Computed values

We ran DFT (r2SCAN) on P_Si-Vac_Hf in zircon-type hafnium(IV) silicate (charge -1) (remark: such values missed their lab check) and found that its initial-state chemical shift of the oxygen 1s binding energy for one atom 0.6 Å from the centre of the defect, referenced to the perfect lattice is -0.48 eV, its initial-state chemical shift of the oxygen 1s binding energy for one atom 2.6 Å from the centre of the defect, referenced to the perfect lattice is -1.31 eV, its initial-state O 1s core-level shift (CLS) in binding energy vs. pristine bulk, mean over 2 atoms 2.7 Å from the defect centre is 0.56 eV, its initial-state chemical shift of the oxygen 1s binding energy for one atom 2.8 Å from the centre of the defect, referenced to the perfect lattice is 2.25 eV, its initial-state chemical shift of the oxygen 1s binding energy, referenced to the perfect host, for the atom with the 3rd highest value among 3 distinct kinds located 2.9 Å from the centre of the defect is -1.53 eV and its oxygen 1s initial-state chemical shift in binding energy, referenced to the perfect lattice, for the atom with the 2nd highest value among 3 distinct kinds lying 2.9 Å from the centre of the defect is -1.32 eV.
We ran DFT (r2SCAN) on C on O's site next to W on Hf's site in HfZrO4 (Pc) (polar orthorhombic phase, Hf and Zr in alternate (001) planes, charge -2, on the O site with 2 Hf at 2.13 to 2.25 Å and 2 Zr at 2.13 to 2.26 Å) (remark: such values missed their lab check) and found that its initial-state O 1s core-level binding-energy shift relative to the perfect crystal (single atom 2.2 Å from the defect center, lower value of the 2 inequivalent sites at that distance) is -0.08 eV, its initial-state O 1s core-level binding energy shift relative to the pristine crystal for an atom 2.2 Å from the defect center (higher value of 2 inequivalent site types at that distance) is 0.04 eV, its initial-state chemical shift of the oxygen 1s binding energy for one atom 2.6 Å from the centre of the defect, referenced to the perfect lattice is -0.36 eV, its initial-state chemical shift of the oxygen 1s binding energy for one atom 2.7 Å from the centre of the defect, referenced to the perfect lattice is -0.13 eV, its initial-state chemical shift of the oxygen 1s binding energy for one atom 2.8 Å from the centre of the defect, referenced to the perfect lattice is -0.83 eV and its initial-state chemical shift of the oxygen 1s binding energy for one atom 3.0 Å from the centre of the defect, referenced to the perfect lattice is -0.04 eV.
We ran DFT (r2SCAN) on Ca_Hf-N_O in baddeleyite-type hafnium(IV) oxide (charge +3, on the O site with 3 Hf at 2.04 to 2.14 Å) (remark: such values missed their lab check) and found that its initial-state chemical shift of the oxygen 1s binding energy for one atom 3.1 Å from the centre of the defect, referenced to the perfect lattice is 3.15 eV, its initial-state chemical shift of the oxygen 1s binding energy for one atom 3.3 Å from the centre of the defect, referenced to the perfect lattice is 1.10 eV, its initial-state chemical shift of the oxygen 1s binding energy for one atom 3.7 Å from the centre of the defect, referenced to the perfect lattice is 0.16 eV, its initial-state chemical shift of the oxygen 1s binding energy for one atom 3.8 Å from the centre of the defect, referenced to the perfect lattice is 0.04 eV, its initial-state chemical shift of the oxygen 1s binding energy for one atom 4.0 Å from the centre of the defect, referenced to the perfect lattice is 0.90 eV and its initial-state chemical shift of the oxygen 1s binding energy for one atom 4.7 Å from the centre of the defect, referenced to the perfect lattice is 0.94 eV.
When C on O's site next to Sr on Zr's site in monoclinic ZrO2 (P21/c) (charge 0, on the O site with 3 Zr at 2.05 to 2.16 Å) is calculated with DFT (r2SCAN) (remark: such values missed their lab check), the initial-state chemical shift of the oxygen 1s binding energy for one atom 2.3 Å from the centre of the defect, referenced to the perfect lattice is 1.73 eV, the initial-state chemical shift of the oxygen 1s binding energy for one atom 2.5 Å from the centre of the defect, referenced to the perfect lattice is -0.25 eV, the initial-state O 1s core-level binding-energy shift relative to the perfect crystal (single atom 2.6 Å from the defect center, lower value of the 2 inequivalent sites at that distance) is -0.55 eV, the initial-state O 1s core-level binding energy shift relative to the pristine crystal for an atom 2.6 Å from the defect center (higher value of 2 inequivalent site types at that distance) is 1.57 eV, the initial-state chemical shift of the oxygen 1s binding energy for one atom 2.9 Å from the centre of the defect, referenced to the perfect lattice is 0.23 eV and the initial-state chemical shift of the oxygen 1s binding energy for one atom 3.0 Å from the centre of the defect, referenced to the perfect lattice is 0.13 eV.
We ran DFT (r2SCAN) on F_O-Zr_La in A-type lanthanum sesquioxide (charge 0, on the O site with 6 La at 2.73 Å) (remark: such values missed their lab check) and found that its initial-state chemical shift of the oxygen 1s binding energy for one atom 2.0 Å from the centre of the defect, referenced to the perfect lattice is 0.33 eV, its initial-state chemical shift of the oxygen 1s binding energy for one atom 2.1 Å from the centre of the defect, referenced to the perfect lattice is 0.10 eV, its initial-state chemical shift of the oxygen 1s binding energy for one atom 2.5 Å from the centre of the defect, referenced to the perfect lattice is 0.40 eV, its initial-state chemical shift of the oxygen 1s binding energy for one atom 3.3 Å from the centre of the defect, referenced to the perfect lattice is 0.01 eV, its initial-state chemical shift of the oxygen 1s binding energy for one atom 3.4 Å from the centre of the defect, referenced to the perfect lattice is 0.13 eV and its initial-state chemical shift of the oxygen 1s binding energy for one atom 3.5 Å from the centre of the defect, referenced to the perfect lattice is -0.14 eV.
When Sc on Ce's site in ceria (CeO2) (Fm-3m) (charge -1) is calculated with DFT (r2SCAN) (remark: such values missed their lab check), the initial-state O 1s core-level shift (CLS) in binding energy vs. pristine bulk, mean over 8 atoms 2.3 Å from the defect centre is -0.31 eV.
When Ca_Al-Vac_O in alpha-aluminum(III) oxide (charge -1) is calculated with DFT (r2SCAN) (remark: such values missed their lab check), the initial-state chemical shift of the oxygen 1s binding energy for one atom 2.4 Å from the centre of the defect, referenced to the perfect lattice is -0.92 eV, the initial-state ΔE_B(O 1s) w.r.t. perfect crystal (avg. of 2 atoms at r = 2.5 Å from defect center, lower-valued of 2 site types at this r) is -1.18 eV, the initial-state O 1s core-level binding energy shift relative to the pristine crystal for an atom 2.5 Å from the defect center (higher value of 2 inequivalent site types at that distance) is -0.99 eV, the initial-state O 1s core-level shift (CLS) in binding energy vs. pristine bulk, mean over 2 atoms 2.7 Å from the defect centre is -0.18 eV, the initial-state chemical shift of the oxygen 1s binding energy for one atom 2.8 Å from the centre of the defect, referenced to the perfect lattice is -0.26 eV and the initial-state chemical shift of the oxygen 1s binding energy for one atom 2.9 Å from the centre of the defect, referenced to the perfect lattice is -0.35 eV.
When B_Si-Cu_i in low quartz (silicon(IV) oxide) (charge 0) is calculated with DFT (r2SCAN) (remark: such values missed their lab check), the initial-state O 1s core-level binding-energy shift relative to the perfect crystal (single atom 1.2 Å from the defect center, lower value of the 2 inequivalent sites at that distance) is -0.21 eV, the initial-state O 1s core-level binding energy shift relative to the pristine crystal for an atom 1.2 Å from the defect center (higher value of 2 inequivalent site types at that distance) is -0.14 eV, the initial-state chemical shift of the oxygen 1s binding energy for one atom 2.3 Å from the centre of the defect, referenced to the perfect lattice is -0.89 eV, the initial-state chemical shift of the oxygen 1s binding energy for one atom 2.5 Å from the centre of the defect, referenced to the perfect lattice is -0.90 eV, the initial-state chemical shift of the silicon 2p binding energy for one atom 2.7 Å from the centre of the defect, referenced to the perfect lattice is -0.04 eV and the initial-state chemical shift of the silicon 2p binding energy for one atom 2.8 Å from the centre of the defect, referenced to the perfect lattice is -0.08 eV.